DFT results

Cu (Fm-3m), ordered alloy with Te substituting for 1 of 16 Cu atoms, neutral Cu15Te cell of symmetry Im-3m, in tension along [110], other stresses relaxed / RPBE / true stress at 10% tensile strain 2.92 GPa
SiC (P6_3mc), 6H polytype, in tension along [2-1-10], other stresses relaxed / DFT (PBEsol) / true stress at 1% tensile strain 4.51 GPa / true stress at 2.5% tensile strain 10.8 GPa / true stress at 5% tensile strain 20.3 GPa / true stress at 7.5% tensile strain 28.5 GPa / true stress at 10% tensile strain 35.4 GPa / true stress at 12.5% tensile strain 41.1 GPa